First-principles data

When monoclinic Y4GaTeSe2 in P2/m, monoclinic is calculated with r²SCAN+rVV10, the electrons per atom (filled shells, Y 4d) is 2.1, the band centre from the Fermi level (filled shells, Y 4d) is -3.07 eV, the electrons per atom (filled shells, Ga 4s) is 1.2, the band centre from the Fermi level (filled shells, Ga 4s) is -6.11 eV, the electrons per atom (filled shells, Ga 4p) is 2.6 and the band centre from the Fermi level (filled shells, Ga 4p) is -1.25 eV.